First-principles data

Q: What does EAM (force field) give for TiPdAl (P6_3/mmc, hexagonal) (remark: without LO-TO splitting)?
A: The ω_max(Γ) is 289 cm^-1.

Task: estimate the PET-MAD-S 1.6 (machine-learned potential) result for Ga2Al2P3Sb (R3m, rhombohedral) (remark: without LO-TO splitting).
Answer: ω_max(Γ) 448 cm^-1

Q: What does r2SCAN give for LaGaSeS (Pm, monoclinic) (remark: without LO-TO splitting)?
A: The ω_max(Γ) is 230 cm^-1.

Task: estimate the r2SCAN+D3(BJ) result for V2TiReS8 (Pmm2, orthorhombic) (remark: without LO-TO splitting).
Answer: ω_max(Γ) 459 cm^-1

Q: What does r2SCAN give for K2O (P42/mnm) (remark: without LO-TO splitting)?
A: The ω_max(Γ) is 277 cm^-1.

Task: estimate the r2SCAN+D3(BJ) result for ZrSe3 (P2_1/m, monoclinic) (remark: without LO-TO splitting).
Answer: ω_max(Γ) 304 cm^-1
When it is measured, the highest zone-centre phonon is 302 cm⁻¹ (298 K, Ag mode, Raman).

Task: estimate the HSE06 result for Pt2NiAl3 (R3m) (remark: without LO-TO splitting).
Answer: ω_max(Γ) 329 cm^-1

Task: estimate the HSE06 result for NaAgAl2S4 (I-4, tetragonal) (-2% biaxial strain in the (001) plane) (remark: without LO-TO splitting).
Answer: ω_max(Γ) 444 cm^-1

Task: estimate the r2SCAN result for SrMoSe4 (I4_1/a, tetragonal) (remark: without LO-TO splitting).
Answer: ω_max(Γ) 352 cm^-1

Task: estimate the HSE06 result for Ti2GeO (R3m) (remark: without LO-TO splitting).
Answer: ω_max(Γ) 491 cm^-1

Task: estimate the HSE06 result for SrCa3S4 (P4/mmm) (remark: without LO-TO splitting).
Answer: ω_max(Γ) 290 cm^-1

Q: What does rVV10 give for pyrophyllite dehydroxylate (Al2Si4O11) (+1.5% uniaxial strain along [010], other dimensions held) (remark: without LO-TO splitting)?
A: The ω_max(Γ) is 1066 cm^-1.